Computed values

1. pristine W(110), surface W atom (bonded to 10 W, and to 2 Cl of the adsorbate; 0.1 Å above the adsorbate-free surface's top heavy atom) beside the adsorbed product of the step TiCl2* → TiCl* + Cl* (earlier: TiCl4 dissociates at its bond to Cl, then the fragment gives Cl to the face), surface coverage 0.88 nm⁻²: r2SCAN+rVV10 (remark: the product may have lower forms) d_min(W–W) 2.73 Å, max. W-W bond distance 3.16 Å, substrate–adsorbate bond distance d(W–Cl) 2.62 Å